When a free-standing (112) slab of tetragonal (P42/nmc) HfO2 with 8 cation layers (indexed with a = 3.6 Å, b = 3.6 Å, c = 5.2 Å, coverage of 4 H2O per 36 Å² on each surface) is calculated with LDA on r2SCAN+rVV10 geometries (remark: the same calculation in r2SCAN+rVV10 missed its lab check; it may have no barrier to the lower form; only metastable), the surface energy per unit area (mean of both faces, relative to the crystal and free H2O at 0 K) is -1.14 J/m^2.